formula, method, shortest adsorbate-surface Al-Al bond length [angstrom], aluminum–fluorine bond length in the adsorbate [angstrom]
AlF(ads) on Ni2Al3(10-11) with Al termination, rev-vdW-DF2, 2.67, 1.68